Simulation summary

We ran DFT-PBEsol on a (010)-oriented monoclinic CaBiO3 surface in #14 (12.0 Å film) and found that its EA is 3.74 eV.
When a (001)-oriented orthorhombic K2TlBr3 surface in #71 (13.9 Å film) is calculated with DFT-PBEsol, the ionization potential (IP) is 4.82 eV.
We ran DFT-PBEsol on a Se_C center in Ti2AlC MAX phase (1 in 8) and found that its density of states within about 0.4 eV of the Fermi energy is 0.443 states/eV per atom.
We ran AM05 on AuAg5 in P4/mmm and found that its density of states within about 0.2 eV of the Fermi energy is 0.247 states/eV per atom.
When a (11-20)-oriented trigonal CuZnTe2 surface in #156 (6.2 Å film) is calculated with HSEsol, the calculated bandgap is 0.00 eV.
When orthorhombic Ca2MgAu3Al4 in #21 is calculated with OFR2, the density of states within about 0.4 eV of the Fermi energy is 0.492 states/eV per atom.
When a Ge_P center (site 1 of 2) in monoclinic Al2NP in #8 (1 in 8) is calculated with DFT (LDA) (remark: doubtful), the total magnetization of the cell is 0.003 μ_B and the largest atomic spin magnetic moment is 0.000 μ_B.
When tetragonal RbK2ReO4 in #82 is calculated with MACE-MPA-0 (machine-learned potential), the bulk elastic modulus is 28 GPa.
When monoclinic ordered Au2Zn0.5Cd0.5SiSe4 in #6 is calculated with DFT-r2SCAN, the ΔHf is -0.33 eV per atom.
When monoclinic WInO4 in #14 is calculated with DFT-PBEsol, the density of states within about 0.4 eV of the Fermi energy is 0.401 states/eV per atom.
When orthorhombic Ag2SnSeTe2 in #36 is calculated with PET-MAD-S 1.6 (machine-learned potential), the GH is 10.04 GPa, the Young's modulus E in the Hill approximation is 27.89 GPa, the ν (Hill average) is 0.388, the longitudinal sound velocity vl (polycrystalline) is 3.070 km/s, the vt (polycrystal) is 1.311 km/s and the θD from elastic constants is 139.4 K.
When orthorhombic Y2LuSc3Pd6 in #71 is calculated with DFT-HSE06, the ΔHf is -1.02 eV per atom.
When a B_Si center in zinc orthosilicate-V in #74 (1 in 4) is calculated with SevenNet-l3i5+D3(BJ) (machine-learned potential), the substitution energy E_sub is 3.51 eV.
When a neutral S vacancy (next to 4 Zn) in Mg2CdZn3S6 in Cm (24-atom cell) is calculated with DD-RSH-CAM, the calculated largest energy gap near the Fermi level is 3.041 eV and the calculated occupied-unoccupied gap is 3.041 eV.
We ran DFT-PBEsol on ZrTa2SiC4 in P3m1 and found that its bulk elastic modulus is 190 GPa.
When a (001)-oriented tetragonal HfPd4Au4 surface in #139 (3.9 Å film) is calculated with DFT-PBEsol, the workfunction is 5.00 eV.